pristine Ni(111), ordered monolayer of the amine C4H11N (R-NH2 → RNH2*, R = butyl) | r2SCAN+rVV10 on rev-vdW-DF2 geometries (remark: this kind of calculation missed its lab check) | optimal packing density among 3.85, 4.81 and 5.5 (lowest energy per molecule): 3.85 molecules/nm²
pristine Ta(110), ordered monolayer of the carboxylic acid C12H22O2 (R-COOH → RCOO* + ½ H2, R = undec-10-enyl) | BEEF-vdW on rev-vdW-DF2 geometries (remark: this kind of calculation missed its lab check; at one density or more, a carboxylate has bent over, and binds through its carbon too) | optimal packing density among 3.72, 4.35 and 5.21 (lowest energy per molecule): 3.72 molecules/nm²
unfunctionalized RuAl(110), ordered monolayer of the phosphonic acid C4H11O3P (R-PO(OH)2 → RPO3H* + ½ H2, R = butyl) | optB88-vdW on rev-vdW-DF2 geometries (remark: this kind of calculation missed its lab check; r2SCAN+rVV10's magnetism here may be an artefact) | coverage Γ with the lowest energy per adsorbed molecule (3.19 or 3.99): 3.19 molecules/nm²
clean rutile TiO2(110), ordered monolayer of the sulfonic acid C12H26O3S (R-SO3H → RSO3* + H*, R = dodecyl, H* on a surface anion) | BEEF-vdW on rev-vdW-DF2 geometries (remark: this kind of calculation missed its lab check; sensitive to the slab's thickness; at one density or more, not every molecule is bonded to the surface; at one density or more, protons moved, so the layer isn't quite the equation's product) | optimal packing density among 2.61, 3.49 and 5.23 (lowest energy per molecule): 2.61 molecules/nm²
clean wurtzite ZnO(10-10), ordered monolayer of the phosphonic acid C10H6F17O3P (R-PO(OH)2 → RPO3H* + H*, R = 1H,1H,2H,2H-perfluorodecyl, H* on a surface anion) | rev-vdW-DF2 (remark: this kind of calculation missed its lab check) | optimal packing density among 1.99, 2.39 and 2.98 (lowest energy per molecule): 2.98 molecules/nm²
bare Ag(111), ordered monolayer of the thiol C12H23F3S (R-SH → RS* + ½ H2, R = 12,12,12-trifluorododecyl) | r2SCAN+rVV10 on rev-vdW-DF2 geometries (remark: this kind of calculation missed its lab check; without the metal adatoms that real thiolates bind) | optimal packing density among 3.47, 3.97 and 4.63 (lowest energy per molecule): 3.47 molecules/nm²
pristine Al(111), ordered monolayer of the carboxylic acid C13H23F3O2 (R-COOH → RCOO* + ½ H2, R = 12,12,12-trifluorododecyl) | BEEF-vdW on rev-vdW-DF2 geometries (remark: this kind of calculation missed its lab check) | optimal packing density among 3.63, 4.15 and 4.84 (lowest energy per molecule): 3.63 molecules/nm²